Simulation summary

- 4H-SiC (P63mc), Li on Si's site, 4H polytype, quasi-cubic (k) Si site, charge -3, no free-carrier scattering, 1e20 defects/cm³, 300 K, relaxation-time approximation: PBEsol (partly with r2SCAN force constants) + T-matrix and Boltzmann transport (remark: the same calculation in r2SCAN missed its lab check on dopants that give free carriers; the defect's scattering is probably a little low) phonon frequency at 50% thermal conductivity accumulation 3.8 THz, phonon mean free path (MFP) at which cumulative κ reaches 50% of the total 900 nm
- diamond cubic Si (Fd-3m), interstitial Ni, neutral, 1e20 defects/cm³, 300 K, relaxation-time approximation: PBEsol (partly with r2SCAN force constants) + T-matrix and Boltzmann transport (remark: the same calculation in r2SCAN missed its lab check; rough, as an atom is too loosely held to be harmonic) phonon frequency at 50% thermal conductivity accumulation 1.4 THz, phonon mean free path (MFP) at which cumulative κ reaches 50% of the total 640 nm
- β-Ga2O3, substitutional As impurity at the O site (As(O)), 3-fold O site (bonded to 2 tetrahedral Ga), q = +1, without phonon–carrier scattering, defect density 1e20 cm⁻³, within the RTA at 300 K: r2SCAN + T-matrix and Boltzmann transport (remark: this method missed its lab check on dopants that give free carriers; the defect's scattering is probably a little low) phonon frequency at 50% thermal conductivity accumulation 1.9 THz, phonon mean free path (MFP) at which cumulative κ reaches 50% of the total 76 nm
- AlN, substitutional Fe impurity at the Al site (Fe(Al)), RTA at 300 K, q = +1, S = 4/2, n_def = 1×10²⁰ cm⁻³, without phonon–carrier scattering: PBEsol (partly with r2SCAN force constants) + T-matrix and Boltzmann transport (remark: the same calculation in r2SCAN missed its lab check on dopants that give free carriers; the defect's scattering is probably a little low; leaves out scattering by the defect's spin or reorientation; the force constants are rough; sensitive to a small gap between the defect's levels) phonon frequency at 50% thermal conductivity accumulation 3.4 THz, phonon mean free path (MFP) at which cumulative κ reaches 50% of the total 230 nm
- cubic BAs (F-43m), interstitial O, neutral, 1e20 defects/cm³, 300 K, relaxation-time approximation: HSE06 (partly with r2SCAN force constants) + T-matrix and Boltzmann transport (remark: the same calculation in r2SCAN missed its lab check; from a small supercell, whose images affect the defect strongly; rough, as an atom is too loosely held to be harmonic) phonon frequency at 50% thermal conductivity accumulation 3.7 THz, phonon mean free path (MFP) at which cumulative κ reaches 50% of the total 330 nm
- ZnInGaO4 (R3m), W on Ga's site, ordered model, charge +3, no free-carrier scattering, 1e20 defects/cm³, 300 K, relaxation-time approximation: PBEsol (partly with r2SCAN force constants) + T-matrix and Boltzmann transport (remark: the same calculation in r2SCAN missed its lab check on dopants that give free carriers; the defect's scattering is probably a little low; the real, disordered material conducts heat much less well) phonon frequency at 50% thermal conductivity accumulation 1.3 THz, phonon mean free path (MFP) at which cumulative κ reaches 50% of the total 240 nm
- C (Fd-3m), substitutional In (In(C)), -1 charge state, 1 × 10²⁰ defects per cm³, at 300 K within the relaxation time approximation, excluding scattering by free carriers: HSE06 (partly with r2SCAN force constants) + T-matrix and Boltzmann transport (remark: the same calculation in r2SCAN missed its lab check on dopants that give free carriers; from a small supercell, whose images affect the defect strongly) phonon frequency at 50% thermal conductivity accumulation 12 THz, phonon mean free path (MFP) at which cumulative κ reaches 50% of the total 140 nm
- zinc-blende BP, substitutional C impurity at the B site (C(B)), +1 charge state, 1 × 10²⁰ defects per cm³, at 300 K within the relaxation time approximation, excluding scattering by free carriers: r2SCAN + T-matrix and Boltzmann transport (remark: this method missed its lab check on dopants that give free carriers) phonon frequency at 50% thermal conductivity accumulation 5.4 THz, phonon mean free path (MFP) at which cumulative κ reaches 50% of the total 610 nm
- sapphire (Al2O3), substitutional As impurity at the O site (As(O)), -1 charge state, 1 × 10²⁰ defects per cm³, at 300 K within the relaxation time approximation, excluding scattering by free carriers: HSE06 (partly with r2SCAN force constants) + T-matrix and Boltzmann transport (remark: the same calculation in r2SCAN missed its lab check on dopants that give free carriers; the defect's scattering is probably a little low) phonon frequency at 50% thermal conductivity accumulation 3.9 THz, phonon mean free path (MFP) at which cumulative κ reaches 50% of the total 39 nm
- cubic BN, F in an interstitial position (F(i)), -1 charge state, 1 × 10²⁰ defects per cm³, at 300 K within the relaxation time approximation, excluding scattering by free carriers: PBEsol (partly with r2SCAN force constants) + T-matrix and Boltzmann transport (remark: the same calculation in r2SCAN missed its lab check on dopants that give free carriers; the defect's scattering is probably a little low) phonon frequency at 50% thermal conductivity accumulation 5.9 THz, phonon mean free path (MFP) at which cumulative κ reaches 50% of the total 510 nm